RhCaSiN (P4/nmm, tetragonal), (100) slab, 3.9 Å thin film | PBEsol | surface energy per unit area: 1.4 J/m2
KNaNbOF5 (P4/nmm), (100) surface, 11.9 Å film | HLE16 | ionisation energy: 10.1 eV